Computed values

strontium niobium oxynitride (Ima2, #46) by r²SCAN => ΔEf -2.55 eV per atom
ScSe₂Tl (R3̄m, #166) by r2SCAN+rVV10 => ΔEf -1.46 eV per atom
Cr2ReO6 (P42/mnm) by r2SCAN+U => ΔEf -2.14 eV per atom
AlLi₅S₄ (P2₁/m, #11) by r²SCAN => ΔEf -1.49 eV per atom
TlBe2(BO3)F2 (R32) by r²SCAN => ΔEf -2.78 eV per atom
GeMoO₈Y₂ (I4̄, #82) by r²SCAN => ΔEf -2.91 eV per atom
Ca2BN2H (Pnma) by r²SCAN => ΔEf -1.21 eV per atom
lanthanum metaphosphate (C222₁, #20) by r²SCAN => ΔEf -2.73 eV per atom
Al(SO4)(OH) (C2/c) by r²SCAN => ΔEf -2.00 eV per atom
Bi₂ClInS₄ (C2/m, #12) by r2SCAN+rVV10 => ΔEf -0.72 eV per atom
alpha-strontium metatantalate by r²SCAN => ΔEf -3.30 eV per atom
Ag₂GeS₃ (Imm2, #44) by r²SCAN => ΔEf -0.27 eV per atom [experimental value: Ag2GeS3 (Cmc21): formation enthalpy -198 kJ/mol (298 K, EMF)]
tin(II) phosphite (Cc, #9) by r2SCAN+rVV10 => ΔEf -1.67 eV per atom
X2-scandium oxyorthosilicate by r²SCAN => ΔEf -3.56 eV per atom
AsCoO₄ (I4₁md, #109) by r2SCAN+U => ΔEf -1.30 eV per atom
MgO₈S₂Sn (C2/m, #12) by r²SCAN => ΔEf -1.78 eV per atom
Mn₄N₁₂P₆S (I4̄3m, #217) by r²SCAN => ΔEf -0.74 eV per atom
Co2(OH)3Br (C2/m) by r2SCAN+U => ΔEf -1.14 eV per atom
Ag3BiTe4 (C2/m) by r2SCAN+rVV10 => ΔEf -0.09 eV per atom
CuFMnO₃ (Imma, #74) by r2SCAN+U => ΔEf -1.43 eV per atom
Al₂Ba₂O₅ (Imma, #74) by r²SCAN => ΔEf -3.08 eV per atom
Bi2ZnO4 (C2/m) by r2SCAN+rVV10 => ΔEf -1.38 eV per atom
Ba₃NaO₆Ru (R3̄c, #167) by r²SCAN => ΔEf -2.36 eV per atom
AlBa₂Cu₂F₁₁ (P3₂, #145) by r²SCAN => ΔEf -3.27 eV per atom